Simulation summary

According to DFT-LDA, a neutral H vacancy (1-fold site) in Sr2PtH4 (space group I4/mmm) (35-atom cell, from the pure elements) (remark: doubtful: it includes the strain energy of another functional's geometry) has a formation energy E$_f$ of 2.11 eV.